Calculated properties

TASK predicts that N_O with added F near the a-Al$_{2}$O$_{3}$/a-InGaZnO$_{4}$ interface (0.2 Å into the amorphous InGaZnO4 from interface 1) (remark: one site in one model; a metastable level in HSE06; the glass itself may hold the carrier; includes a wider rearrangement of the stack; its depth differs with its charge; the same calculation in HSE06 missed its lab check) has a trap energy E$_{T}$ − E$_{V}$ for the +4/+3 transition, with respect to the a-InGaZnO$_{4}$ valence band of 2.27 eV and a trap energy E$_{T}$ − E$_{V}$ for the +3/+2 transition, with respect to the a-InGaZnO$_{4}$ valence band of 1.57 eV.
HSE06 gives a Ga vacancy with added 3 H near the interface of amorphous SiO2 on amorphous InGaZnO4 (model 2) (2.4 Å into the amorphous InGaZnO4 from interface 1) (remark: one site in one model; a metastable level; the glass itself may hold the carrier; includes a wider rearrangement of the stack; this method missed its lab check) a trap energy E$_{T}$ − E$_{V}$ for the +2/+1 transition, with respect to the a-InGaZnO$_{4}$ valence band of 1.92 eV.